According to PBE+D3, Ca2PbSnF8 (P4mm) (remark: doubtful: it includes the strain energy of another functional's geometry) has a heat of formation of -3.02 eV atom⁻¹.

According to PBE, NiPd (Imma) has a total magnetic moment per atom of 0.54 μ_B/atom.

At the PBE level, FeS2 (Pnnm) (in the unit cell of FeSe2) (remark: doubtful) shows an average electron effective mass of 1.65 m_e.

At the SevenNet-l3i5 (machine-learned potential) level, CoNiSi4 (C2/m) (biaxially strained by +1.5% in the (001) plane) shows a strain energy of 2.635 meV atom⁻¹ and a ⟨σ_∥⟩ (tension positive) of 2.182 GPa.